Calculated properties

Compound & Symmetry & Theory & Remark & CBM effective mass [m_0] \\
\hline
monoclinic CsRbHfCl2I4 & Cm & MS0 & doubtful & 1.67 \\
trigonal SeAs2O6F2 & P-3 & BEEF-vdW & - & 0.80 \\
cubic ScPdP & F-43m & LDA (VWN) & - & 0.63 \\
tetragonal BeAl2SiN4 & I-42m & DFT (PBEsol) & - & 0.38 \\
rhombohedral TlKF2 & R-3m & PBEsol+D3(BJ) & - & 0.60 \\
tetragonal GeTiN2O & I4mm & r2SCAN+rVV10 & - & 0.27 \\
rhombohedral CdIn2SiO6 & R-3 & r2SCAN meta-GGA & - & 0.24 \\
monoclinic Mg2CdZnSeS3 & Cm & DFT (PBEsol) & - & 0.19 \\
Y3LuO6 & P3m1 & optPBE-vdW & - & 0.84 \\
monoclinic KRbLaYTe4 & P2/m & r2SCAN meta-GGA & doubtful & 0.54 \\
orthorhombic Al3GaP2AsSb & Pmm2 & MN15-L & - & 0.29 \\
K3ScBr6 & C2/m & r2SCAN meta-GGA & doubtful & 3.13 \\
tetragonal Ba2MgTe2Cl2 & I4/mmm & TASK & - & 0.56 \\
monoclinic Pb2Mn2S3Te & Pm & r2SCAN meta-GGA & not the ground state; doubtful & 0.94 \\
rhombohedral ordered Cd0.25Zn0.75O & R-3m & mBJ & - & 0.29 \\
tetragonal CsKS & P4/nmm & r2SCAN meta-GGA & - & 0.32 \\